Calculated properties

* (100)-oriented monoclinic Al3 O6 Sc1 surface in Cm: r2SCAN surface formation energy 0.73 J m⁻²
* (01-12)-oriented trigonal N1 O5 Sc6 surface in P-3m1: r2SCAN surface formation energy 1.28 J m⁻²
* (013)-oriented orthorhombic Cu6 Ga6 Zr1 surface in Immm: r2SCAN surface formation energy 1.47 J m⁻²
* (112)-oriented tetragonal Ge1 O4 Ti1 surface in I-4: r2SCAN (remark: may be polar) surface formation energy 1.79 J m⁻²